Computed values

optB88-vdW//rev-vdW-DF2 gives the reaction Mo(C6H6)2* → Mo(cyclo[CCHCHCHCHCH])(C6H6)* + H* on Mo(110) precovered with 4.6 NH per nm² (periodic surface cell of 1.75 square nanometres) (remark: the same calculation in rev-vdW-DF2 missed its lab check on clean surfaces' barriers) an activation energy from the adsorbed reactant of 0.94 eV and a ΔETS relative to the clean surface (gas-phase reference for both) of 0.81 eV.

r2SCAN+rVV10//rev-vdW-DF2 predicts that the reaction Ru(EtCp)2* → Ru(cyclo[C(CHCH3)CHCHCHCH])(EtCp)* + H* on Ru(10-11) (remark: the same calculation in rev-vdW-DF2 missed its lab check) has an activation energy from the adsorbed reactant of 0.34 eV and a saddle-point energy with respect to the gaseous reactant of -1.73 eV.